the gas-phase protolysis Pt(acac)2 + N2H4 → Pt(NH2NH)(acac) + Hacac, Hacac: acetylacetone (enol), acac: acetylacetonate | ωB97X-D3(BJ) | Pt-N distance (new bond in the first product): 2.00 Å | Pt-N Mayer bond order (new bond in the first product): 1.54 | Hirshfeld charge on the Pt in the first product: 0.24 e | H-O distance (new bond in the second product): 1.01 Å | H-O Mayer bond order (new bond in the second product): 0.86
the gas-phase protolysis Pt(CH3)2(cod) + N2H4 → Pt(NH2NH)(CH3)(cod) + CH4, cod: 1,5-cyclooctadiene | ωB97X-D3(BJ) | Pt-N distance (new bond in the first product): 1.96 Å | Pt-N Mayer bond order (new bond in the first product): 0.83 | Hirshfeld charge on the Pt in the first product: 0.41 e | H-C distance (new bond in the second product): 1.10 Å | H-C Mayer bond order (new bond in the second product): 1.00
gaseous Pt(nacnac)2, nacnac: N,N'-dimethyl-2,4-pentanediiminato | PBE0-D3(BJ) | Pt-N distance (centre to ligand): 2.035 Å | intrinsic atomic orbital charge on the central Pt: 0.71 e | Bader charge on the central Pt: 0.78 e
gas-phase ligand exchange via proton transfer PtCl₂(CO)₂ + (CH₃)₃CNH₂ → Pt((CH₃)₃CNH)Cl(CO)₂ + HCl | ωB97X-D3(BJ) | Pt-N distance (new bond in the first product): 2.00 Å | Pt-N Mayer bond order (new bond in the first product): 0.81 | Hirshfeld charge on the Pt in the first product: 0.35 e | H-Cl distance (new bond in the second product): 1.28 Å | H-Cl Mayer bond order (new bond in the second product): 0.99